| Crystal | Symmetry | Functional | Result |
|---|---|---|---|
| Pd5Au2Te | I4/mmm | DFT (r2SCAN) | Bader volume averaged over Pd sites 15.4 Å³; Bader volume averaged over Au sites 17.7 Å³; Bader volume averaged over Te sites 18.6 Å³ |
| orthorhombic AlCuLa2S5 | Cmc21 | DFT (r2SCAN) | Bader volume averaged over La sites 20.3 Å³; Bader volume averaged over Cu sites 13.3 Å³; Bader volume averaged over Al sites 5.2 Å³; Bader volume averaged over S sites 26.4 Å³ |
| KAgCdSe2 | Cmme | r2SCAN+rVV10 | Bader volume averaged over K sites 23.1 Å³; Bader volume averaged over Ag sites 24.1 Å³; Bader volume averaged over Cd sites 19.3 Å³; Bader volume averaged over Se sites 35.2 Å³ |
| CsRbCl2F8 | I-4 | DFT (r2SCAN) | Bader volume averaged over Cs sites 36.6 Å³; Bader volume averaged over Rb sites 26.6 Å³; Bader volume averaged over Cl sites 14.3 Å³; Bader volume averaged over F sites 15.3 Å³ |
| C16H20N2OS | P-1 | r2SCAN+rVV10 | Bader volume averaged over C sites 9.5 Å³; Bader volume averaged over H sites 6.7 Å³; Bader volume averaged over O sites 18.4 Å³; Bader volume averaged over N sites 14.2 Å³; Bader volume averaged over S sites 25.3 Å³ |
| rhombohedral Ga3Rh4Y | R-3m | DFT (r2SCAN) | Bader volume averaged over Y sites 12.9 Å³; Bader volume averaged over Rh sites 17.8 Å³; Bader volume averaged over Ga sites 12.2 Å³ |
| Na2EuF6 | Amm2 | DFT (r2SCAN) | Bader volume averaged over Na sites 8.1 Å³; Bader volume averaged over Eu sites 12.8 Å³; Bader volume averaged over F sites 13.4 Å³ |
| monoclinic Li2GeAs2 | P21/c | DFT (r2SCAN) | Bader volume averaged over Li sites 4.1 Å³; Bader volume averaged over Ge sites 19.7 Å³; Bader volume averaged over As sites 38.0 Å³ |
| Sr2NiZrO6 | Fm-3m | r2SCAN+U | Bader volume averaged over Sr sites 15.6 Å³; Bader volume averaged over Ni sites 6.5 Å³; Bader volume averaged over Zr sites 9.6 Å³; Bader volume averaged over O sites 12.2 Å³ |
| rhombohedral SnBi3Ag3Se8 | R-3m | r2SCAN+rVV10 | Bader volume averaged over Ag sites 19.3 Å³; Bader volume averaged over Bi sites 23.9 Å³; Bader volume averaged over Sn sites 17.2 Å³; Bader volume averaged over Se sites 29.3 Å³ |
| triclinic C14H12O3 | P-1 | r2SCAN+rVV10 | Bader volume averaged over C sites 10.4 Å³; Bader volume averaged over H sites 6.3 Å³; Bader volume averaged over O sites 15.4 Å³ |
| monoclinic In5Zn2Mg4 | P2/m | DFT (r2SCAN) | Bader volume averaged over Mg sites 7.2 Å³; Bader volume averaged over Zn sites 25.2 Å³; Bader volume averaged over In sites 31.6 Å³ |
| hexagonal NiTmP | P63/mmc | DFT (r2SCAN) | Bader volume averaged over Tm sites 14.2 Å³; Bader volume averaged over Ni sites 14.5 Å³; Bader volume averaged over P sites 19.7 Å³ |
| rhombohedral HgMgTe2 | R3m | r2SCAN+rVV10 | Bader volume averaged over Mg sites 7.7 Å³; Bader volume averaged over Hg sites 29.7 Å³; Bader volume averaged over Te sites 49.4 Å³ |
| ScFe4B4 | P21/m | DFT (r2SCAN) | Bader volume averaged over Sc sites 9.6 Å³; Bader volume averaged over Fe sites 10.2 Å³; Bader volume averaged over B sites 8.7 Å³ |
| monoclinic SnAgPd4 | C2/m | DFT (r2SCAN) | Bader volume averaged over Pd sites 16.3 Å³; Bader volume averaged over Ag sites 15.4 Å³; Bader volume averaged over Sn sites 15.7 Å³ |
| C8H12N12 | P21/c | r2SCAN+rVV10 | Bader volume averaged over C sites 8.5 Å³; Bader volume averaged over H sites 6.3 Å³; Bader volume averaged over N sites 13.1 Å³ |
| tetragonal RhMnSrP2 | I-4m2 | DFT (r2SCAN) | Bader volume averaged over Sr sites 18.6 Å³; Bader volume averaged over Mn sites 11.4 Å³; Bader volume averaged over Rh sites 18.2 Å³; Bader volume averaged over P sites 22.1 Å³ |
| orthorhombic In3Co2Ba | Cmcm | DFT (r2SCAN) | Bader volume averaged over Ba sites 28.3 Å³; Bader volume averaged over Co sites 17.1 Å³; Bader volume averaged over In sites 24.8 Å³ |
| triclinic Ni2HTeO6 | P1 | r2SCAN+U | Bader volume averaged over Ni sites 8.4 Å³; Bader volume averaged over H sites 2.3 Å³; Bader volume averaged over Te sites 8.7 Å³; Bader volume averaged over O sites 12.7 Å³ |
| trigonal PaGaHgBr6 | P-31c | r2SCAN+rVV10 | Bader volume averaged over Hg sites 40.9 Å³; Bader volume averaged over Ga sites 23.4 Å³; Bader volume averaged over Pa sites 19.3 Å³; Bader volume averaged over Br sites 40.5 Å³ |
| CmHBr2 | P63/mmc | r2SCAN+rVV10 | Bader basin volume averaged over Cm sites 18.4 Å³; Bader volume averaged over H sites 7.2 Å³; Bader volume averaged over Br sites 33.5 Å³ |
| triclinic Sr2P4O12·6H2O | P-1 | DFT (r2SCAN) | Bader volume averaged over Sr sites 16.9 Å³; Bader volume averaged over H sites 1.9 Å³; Bader volume averaged over P sites 3.0 Å³; Bader volume averaged over O sites 17.0 Å³ |
| monoclinic Rh2Ni8Ge | C2/m | DFT (r2SCAN) | Bader volume averaged over Ni sites 10.6 Å³; Bader volume averaged over Rh sites 14.2 Å³; Bader volume averaged over Ge sites 12.6 Å³ |
| Sc8Cu2In | C2/m | DFT (r2SCAN) | Bader volume averaged over Sc sites 16.0 Å³; Bader volume averaged over Cu sites 32.1 Å³; Bader volume averaged over In sites 43.2 Å³ |
| orthorhombic In8Ag3Ca3 | Immm | DFT (r2SCAN) | Bader volume averaged over Ca sites 15.5 Å³; Bader volume averaged over Ag sites 22.4 Å³; Bader volume averaged over In sites 28.3 Å³ |
| Cu2Au5Al2 | P1 | DFT (r2SCAN) | Bader volume averaged over Cu sites 11.8 Å³; Bader volume averaged over Au sites 20.6 Å³; Bader volume averaged over Al sites 6.9 Å³ |
| Ba2ScAs2 | Ibam | r2SCAN+rVV10 | Bader volume averaged over Ba sites 31.0 Å³; Bader volume averaged over Sc sites 12.7 Å³; Bader volume averaged over As sites 43.0 Å³ |
| Cs3GeCl6 | P21/c | r2SCAN+rVV10 | Bader volume averaged over Cs sites 38.9 Å³; Bader volume averaged over Ge sites 12.1 Å³; Bader volume averaged over Cl sites 34.5 Å³ |
| MgPd3Al6 | P21/m | DFT (r2SCAN) | Bader volume averaged over Mg sites 6.0 Å³; Bader volume averaged over Pd sites 31.0 Å³; Bader volume averaged over Al sites 11.0 Å³ |
| orthorhombic KP5 | Pmc21 | r2SCAN+rVV10 | Bader volume averaged over K sites 21.9 Å³; Bader volume averaged over P sites 24.3 Å³ |
| Ti2PS | R3m | DFT (r2SCAN) | Bader volume averaged over Ti sites 10.0 Å³; Bader volume averaged over P sites 20.5 Å³; Bader volume averaged over S sites 21.2 Å³ |